DFT results

Within vdW-DF2, Mn₈FeCoPt₆ (Fmmm) (remark: not the ground state; doubtful: it includes the strain energy of another functional's geometry) is found to have a mixing energy relative to Mn₄FePt₃ and Mn₄CoPt₃ in the Pmmm structure of 1.916 meV atom⁻¹.